First-principles data

Crystal & Case & Theory & Remark & Shortest Ta-Ta bond distance [Å] & Length of the longest tantalum–tantalum bond [Å] & Surface–adsorbate Ta–Si bond length [Å] \\
\hline
adsorbate-free Ta (110) facet & surface Ta atom (bonded to 10 Ta, and to Si of the adsorbate; level with the adsorbate-free surface's top heavy atom) beside the adsorbed product of the step SiHMe3 → SiMe3* + H*, surface coverage 0.81 nm⁻² & r2SCAN+rVV10 & the product may have lower forms & 2.78 & 3.30 & 2.75 \\